N on O's site in amorphous InGaZnO4 (cooled at 3 K/ps), at an O site originally bonded to Ga at 1.85 Å, Zn at 2.03 Å, Zn at 2.07 Å, Zn at 2.09 Å | HSE06 (relaxed in HSE06) (remark: a learned potential made the glass; not checked against measurements, and a related check on crystals missed; one site in one model; includes a lasting rearrangement of the glass) | (0/-) acceptor level below the conduction band 1.11 eV | (0/-) acceptor level above the valence band 1.59 eV
N_O in amorphous In-Ga-Zn-O (In:Ga:Zn = 2:3:1), O site with initial bond lengths O–Ga = 1.88 and 2.02 Å, O–Zn = 2.12 Å, O–In = 2.22 Å | DFT (r2SCAN) (remark: a learned potential made the glass; not checked against measurements, and a related check on crystals missed; the RPA puts such levels lower in energy; one site in one model) | (+/-) transition level below the conduction band 1.13 eV
N_O in amorphous In-Ga-Zn-O (In:Ga:Zn = 10:1:1), at the position of a host O atom formerly bound to In (2.07 Å), In (2.10 Å) and In (2.16 Å) | HISS (remark: a learned potential made the glass; not checked against measurements, and a related check on crystals missed; a single hole may be bound too weakly; one site in one model) | (+/0) donor level below the conduction band 1.31 eV | (0/-) acceptor level below the conduction band -0.23 eV | (+/0) donor level above the valence band 1.69 eV | (0/-) acceptor level above the valence band 3.22 eV
H interstitial in amorphous In-Ga-Zn-O (In:Ga:Zn = 2:1:2), average over sites | DD-PBE0 (remark: a learned potential made the glass; not checked against measurements; some of its traps are shallow in r2SCAN, and may ionise in a larger cell) | (+/-) transition level below the conduction band -0.45 eV | depth of the ε(+1/-1) transition level below the CBM, after any downhill hop at each charge -0.46 eV
H interstitial in amorphous In-Ga-Zn-O (In:Ga:Zn = 1:2:1), average over sites | DD-PBE0 (remark: a learned potential made the glass; not checked against measurements) | E_CBM − ε(+1/-1) (hydride only for q = -1) -0.21 eV
H interstitial in amorphous In-Ga-Zn-O (In:Ga:Zn = 1:4:1), independent structural model 2 with 174 atoms | DD-PBE0 (remark: a learned potential made the glass; not checked against measurements) | depth of the (+1/-1) level below the conduction band edge with each charge state at its most stable site and only the hydride counted at -1 -0.08 eV | CTL (+1/-1) depth from the CBM, most stable site at each charge 0.31 eV
O interstitial in amorphous In-Ga-Zn-O (In:Ga:Zn = 3:2:1), at a site where it rests at charge 0 as a peroxide ion, with O bonded to In at 2.14 Å, In at 2.14 Å, and O bonded to Zn at 1.96 Å, In at 2.24 Å, Zn at 2.30 Å | HISS (remark: a learned potential made the glass; not checked against measurements, and a related check on crystals missed; a single hole may be bound too weakly; one site in one model) | (0/-) acceptor level below the conduction band 1.47 eV | (-/2-) double acceptor level below the conduction band 1.53 eV | (0/-) acceptor level above the valence band 1.91 eV | (-/2-) double acceptor level above the valence band 1.85 eV
self-trapped holes (a peroxide at charge +2) in amorphous In-Ga oxide (In:Ga = 1:5), on atoms within a few Å of an O site at the top of the valence band, originally bonded to Ga at 1.77 Å, Ga at 1.79 Å | DD-PBE0 (remark: a learned potential made the glass; not checked against measurements, and a related check on crystals missed; one site in one model) | (2+/0) transition level below the conduction band 2.70 eV | (2+/0) transition level above the valence band 1.64 eV